Calculated properties

PbCdSeTe (Amm2, No. 38) by SevenNet-l3i5 (machine-learned potential) => lowest optical phonon at the zone centre (negative if imaginary) -81.78 cm⁻¹